First-principles data

According to PET-OMAD-S (machine-learned potential), GaAl₂Sb₃ [I-4m2] has a bulk modulus of 48 GPa.
When V (Im-3m) is measured, the bulk modulus is 160 GPa (298 K). According to DFT-PBEsol, body-centered cubic V has a bulk modulus of 198 GPa.
At the PBE+D3 level, CsPbClBr₂ [P4/mmm] shows a bulk modulus of 26 GPa.
According to SevenNet-0 (machine-learned potential), Ba3SiO [Pm-3m] has a bulk modulus of 41 GPa.
Measurements on AlB2 (P6/mmm) find a bulk modulus of 170 GPa. At the PET-OMAD-S (machine-learned potential) level, AlB₂ [P6/mmm] shows a bulk modulus of 185 GPa.
At the DFT-PBE level, W2MoO9 [Cmmm] shows a bulk modulus of 171 GPa.
At the DFT-PBE level, Ga₅AlPAs₅ [P3m1] shows a bulk modulus of 64 GPa.
According to PET-MAD-S 1.6+D3(BJ) (machine-learned potential), AlBNSb [P-6m2] has a bulk modulus of 73 GPa.